formula & case & method & remark & log10 of the rate of crossing the barrier in s⁻¹ (from the gas at 1 Torr, per free site, 25 °C) & log10 of the rate of crossing the barrier in s⁻¹ (from the gas at 1 Torr, per free site, 250 °C) & log10 of the rate of crossing the barrier in s⁻¹ (from the gas at 1 Torr, per free site, 600 °C) \\
\hline
(101) face of low cristobalite (SiO$_{2}$) bearing 4.9 F atoms per nm² & etch step (*O)SiF3 + H(g) → *OH + SiF3(g) (H• breaking the last Si-O back bond, from the O side; once the site has reacted with 2 HF), 1.63 nm² cell & transition-state theory on rev-vdW-DF2//r2SCAN+rVV10 & r2SCAN+rVV10 missed its lab check on barriers; a lower path may exist; semilocal DFT tends to lower or remove radicals' barriers & -17.3 & -7.6 & -2.5 \\